First-principles data

According to HSE, orthorhombic CoPd$_{5}$Cu$_{6}$Sn$_{4}$ (No. 69) (remark: doubtful) has a formation energy of -0.36 eV/atom. At the r²SCAN level, Sc2Co3Si (P63/mmc) (remark: doubtful: it includes the strain energy of another functional's geometry) shows a formation energy of -0.50 eV/atom. According to HSE, cubic TaMoNiAl (No. 216) has a formation energy of -0.19 eV/atom. At the DFT-LDA level, orthorhombic Ti$_{3}$HfCN$_{3}$ (No. 38) (remark: doubtful: it includes the strain energy of another functional's geometry) shows a formation energy of -1.85 eV/atom. According to MACE-MPA-0 (machine-learned potential), triclinic CrW$_{5}$Os$_{2}$S$_{8}$ (No. 1) has a formation energy of -0.19 eV/atom. At the AM05 level, hexagonal Ca$_{9}$TeSe$_{2}$C$_{9}$ (No. 189) (remark: doubtful: it includes the strain energy of another functional's geometry) shows a formation energy of -0.52 eV/atom. At the MS-PBEl level, monoclinic La$_{5}$Ir$_{2}$Zn$_{5}$ (No. 12) (remark: doubtful: it includes the strain energy of another functional's geometry) shows a formation energy of -0.42 eV/atom. According to vdW-DF3-opt2, YPdBi2 (P4/nmm) (remark: doubtful: it includes the strain energy of another functional's geometry) has a formation energy of -0.66 eV/atom. At the r²SCAN level, Au2Zn2Al (Cmc21) shows a formation energy of -0.27 eV/atom. According to HSE, NaLi2Ca6N3Te3 (C2/m) has a formation energy of -1.12 eV/atom. According to r²SCAN, orthorhombic Co$_{3}$Al$_{2}$B$_{2}$ (No. 65) (remark: doubtful: it includes the strain energy of another functional's geometry) has a formation energy of -0.35 eV/atom. At the rev-vdW-DF2 level, monoclinic Al$_{4}$Se$_{5}$S (No. 8) (remark: doubtful: it includes the strain energy of another functional's geometry) shows a formation energy of -0.91 eV/atom. According to MACE-MPA-0 (machine-learned potential), tetragonal Sr$_{2}$Ca$_{2}$Mg (No. 139) has a formation energy of -0.01 eV/atom. According to revTPSS, a 2D form of monoclinic Ga$_{6}$Te$_{2}$Se$_{3}$S (No. 8) (1 layer thick) (remark: doubtful: it includes the strain energy of another functional's geometry) has a formation energy of -0.48 eV/atom. According to r²SCAN, monoclinic PdAu$_{3}$Al$_{4}$ (No. 9) has a formation energy of -0.53 eV/atom. At the GGA-PBEsol level, monoclinic HfTiSe$_{4}$ (No. 7) shows a formation energy of -1.06 eV/atom.